DFT results

At the r²SCAN+rVV10 and r²SCAN level, AsGeTe (Pnna) shows a strongest infrared line of 211 cm-1, a strongest infrared line's intensity of 51.8 km/mol, a total infrared intensity of 208 km/mol and a highest polar longitudinal frequency of 286 cm-1.
At the r²SCAN+U and HSE06 level, YBi2MnO6 (P1) shows a strongest infrared line of 543 cm-1, a strongest infrared line's intensity of 963 km/mol, a total infrared intensity of 9715 km/mol and a highest polar longitudinal frequency of 676 cm-1.
According to r²SCAN, Ba3Mo2O9 (R-3c) has a strongest infrared line of 749 cm-1, a strongest infrared line's intensity of 3623 km/mol, a total infrared intensity of 10745 km/mol and a highest polar longitudinal frequency of 843 cm-1.
At the r²SCAN+U and HSE06 level, Cr4O9V2 (P-3c1) shows a strongest infrared line of 504 cm-1, a strongest infrared line's intensity of 5401 km/mol, a total infrared intensity of 13806 km/mol and a highest polar longitudinal frequency of 740 cm-1.